Calculated properties

tetragonal La₄PoO₄Se [No. 123] | r²SCAN+rVV10 | crystal density: 6.97 g/cm3 | energy above the convex hull of competing phases: 7 meV per atom | atomisation energy per atom: 6.67 eV per atom
rhombohedral Sc₂ON [No. 166] | DFT (r2SCAN) | electrical resistivity due to phonon scattering at 300 K in the direction of highest conductivity, calculated with r²SCAN: 10.35 μΩ·cm | ratio of the largest to the smallest principal resistivity calculated with r2SCAN: 1.3 | phonon contribution to the resistivity at 77 K (Ziman formula, r2SCAN meta-GGA): 0.33 μΩ·cm | r2SCAN phonon-limited TCR at 300 K: 0.50 % per K | Drude relaxation time at 300 K: 13.3 fs | Drude plasma frequency calculated with r2SCAN: 5.73 eV
cubic In₃TaTe₄ [No. 217] | hybrid DFT (HSE06) | calculated energy band gap: 1.48 eV
orthorhombic Rb₂ZnH₄ [No. 62] | DFT (r2SCAN) | magnetic moment per atom: 0.00 μ_B/atom
Lu3GaZr2F20 [C2/c] | DFT (r2SCAN) | atomic volume: 14.9 A^3/atom
tetragonal Ca₃SnF₄ [No. 123] | r²SCAN+rVV10 | crystal density: 3.76 g/cm3 | energy above the convex hull of competing phases: 29 meV per atom | atomisation energy per atom: 5.09 eV per atom | N(EF): 0.15 per eV per atom
tetragonal NaAgS [No. 129] | DFT (r2SCAN) | calculated energy band gap: 0.78 eV
cubic K₂Pb₂O₃ [No. 199] | DFT (r2SCAN) | maximum zone-center phonon frequency without the nonanalytic correction: 570 1/cm | position of the strongest IR band: 434 1/cm | IR intensity ratio I_max/ΣI: 56 % | maximum IR mode intensity: 2858 km/mol per formula unit | volume-normalised total infrared band strength: 33.99 km/mol per Å³
hexagonal lithium hydride (LiH) [No. 194], temperature: 600, bands: hse06, carriers: holes, doping: 20 | AMSET (r²SCAN's bands fitted to HSE06's, with spin-orbit coupling) | peak thermoelectric power factor (PF) for holes calculated with AMSET at 600 K: 47.1 μW/(cm K²) | p-type zT_max at 600 K for an assumed κ_lat: 1.28
GaNbO4 [C2/m] | r²SCAN with independent particles and HSE06's gap | independent-particle electronic dielectric constant: 4.05 | Abbe value: 33.2 | polarization anisotropy of the absorption onset: 0.08 eV | α at λ = 589 nm: 0.00 per μm
Ga3Al [Pm-3m] | DFT (r2SCAN) | formation energy per atom: 0.13 eV per atom
monoclinic potassium pyrosulfate (K₂S₂O₇) [No. 5] | hybrid DFT (HSE06) | calculated energy band gap: 7.16 eV
hexagonal SrTa₄O₁₁ [No. 182] | DFT (r2SCAN) | formation energy per atom: -3.22 eV per atom
tetragonal RbK₂AsO₄ [No. 121] | DFT (r2SCAN) | crystal density: 3.27 g/cm3 | energy above the convex hull of competing phases: 36 meV per atom | atomisation energy per atom: 3.92 eV per atom
half-Heusler lithium zinc nitride | DFT (r2SCAN) | crystal density: 4.98 g/cm3 | energy above the convex hull of competing phases: -96 meV per atom | atomisation energy per atom: 3.00 eV per atom [observed: density 4.61 g/cm³ (antifluorite type)]
hexagonal Li₄MgGa [No. 191] | DFT (r2SCAN) | calculated energy band gap: 0.00 eV
monoclinic lithium indium chloride | the Bethe-Salpeter equation (on r²SCAN's bands) | lowest singlet exciton binding energy from the Bethe–Salpeter equation: 1.256 eV | energy offset ΔE of the lowest optically bright exciton from the lowest singlet state: 136 meV | energy difference ΔE between the first non-dark singlet state and the lowest singlet state: 136 meV | total oscillator strength density of the lowest-lying bright exciton: 0.55 per nm³ | oscillator strength f of the lowest-energy bright exciton, maximized over light polarization: 1.6 per nm³ | E(S1) − E(T1): 202.7 meV
monoclinic Li₂TiTe₃ [No. 12] | DFT (r2SCAN) | crystal density: 4.98 g/cm3 | energy above the convex hull of competing phases: 62 meV per atom | atomisation energy per atom: 3.39 eV per atom
PbZnF6 [R-3] | DD-r²SCANH with spin-orbit coupling | bandgap difference (lowest direct − fundamental, DD-r2SCANH): 0.00 eV
K2NiF4-type calcium orthogermanate | DFT (r2SCAN) | average electron effective mass: 0.46 m0
hexagonal LiAu₅ [No. 189] | DFT (r2SCAN) | crystal density: 16.19 g/cm3 | energy above the convex hull of competing phases: 26 meV per atom | atomisation energy per atom: 3.34 eV per atom | N(EF): 0.25 per eV per atom
monoclinic CH₃NH₃SnCl₃ [No. 6] | r²SCAN with spin-orbit coupling | uniaxial spin fraction at the CB edge (r2SCAN): 88 % | spin splitting at the bottom of the conduction band with the r2SCAN meta-GGA: 240 meV | r2SCAN share of the spin texture along one axis near the VBM: 61 % | VB-edge spin splitting Δv from r2SCAN: 23 meV | r2SCAN Rashba coefficient αR at the CBM: 1.63 eV Å
trigonal NiGaSi₂ [No. 156] | r²SCAN+rVV10 | atomic volume: 15.4 A^3/atom
orthorhombic Ti₃Pt₅ [No. 72] | DFT (r2SCAN) | crystal density: 15.10 g/cm3 | energy above the convex hull of competing phases: -32 meV per atom | atomisation energy per atom: 6.31 eV per atom | N(EF): 0.57 per eV per atom
Bi2Ti2S5 [P-6m2] | r²SCAN+D4, for the best-conducting or the mean polarisation | energy of the first plasmon for the polarisation of highest conductivity or averaged over polarisations: 7.57 eV
Mg6V4As2O21 [C2/m] | DFT (r2SCAN) | magnetic moment per atom: 0.00 μ_B/atom
tetragonal K₂HgF₄ [No. 139] | DFT (r2SCAN) | high-frequency dielectric constant ε∞: 2.31
monoclinic silver tricyanomethanide (AgC₄N₃) [No. 11] | r²SCAN+D4 | minimum optical phonon frequency at q = 0: 18 1/cm | maximum zone-center phonon frequency with LO-TO splitting: 2286 1/cm
monoclinic RbSc₅Te₈ [No. 12] | r²SCAN+rVV10 | crystal density: 5.03 g/cm3 | energy above the convex hull of competing phases: -17 meV per atom | atomisation energy per atom: 4.46 eV per atom
Sb2BrClF4 [Pm] | DFT (r2SCAN) | atomic volume: 23.8 A^3/atom
hexagonal LaNiSiH [No. 187] | DFT (r2SCAN) | formation energy per atom: -0.59 eV per atom
monoclinic Na₃LuF₆ [No. 8] | r²SCAN+rVV10 | εs: 6.4